First-principles data

Se4S2O6F2 (P-1, no. 2); the Bethe-Salpeter equation (on r²SCAN's bands); binding energy of the lowest singlet exciton by the Bethe-Salpeter equation: 0.754 eV; height of the first bright exciton above the lowest singlet: 0.000 meV; separation of the lowest singlet from the first that isn't dark: 0.000 meV; total oscillator strength of the first bright exciton: 0.97 per nm³; best-polarised oscillator strength of the first bright exciton: 2.9 per nm³; height of the lowest singlet exciton above the lowest triplet: 857.9 meV